Simulation summary

K2AgInF6 [Fm-3m] / HSE06@PBE / calculated energy gap 3.39 eV
H2TeO4 [P212121], -0.75% biaxial strain in the (001) plane / PBE0@PBE / calculated minimum direct energy gap 4.333 eV
WTiO4 [Cmmm], at 7.5 GPa / PET-OMAD-S (machine-learned potential) / cell volume per atom 10.4 Å3/atom
LaMnSi2 [P4/mmm] / PBE / calculated energy gap 0.00 eV
Ni5S8 [C2/m], +2% biaxial strain in the (001) plane / PBEsol / DOS near EF (about ±0.4 eV) 0.583 states/eV per atom
Hf3Ti2N5 [R-3m] / SevenNet-0 (machine-learned potential) / cell volume per atom 10.9 Å3/atom
L12 Pt3Ag [Pm-3m], +1.5% biaxial strain in the (110) plane / LDA (remark: doubtful) / average band velocity magnitude at EF 4.045 10⁵ m/s
Sc2InGaO6 [R3], -2.25% uniaxial strain along [11-20], other dimensions held / MACE-MPA-0 (machine-learned potential) / elastic strain energy 5.518 meV/atom / σ_uniaxial (tensile > 0) -6.667 GPa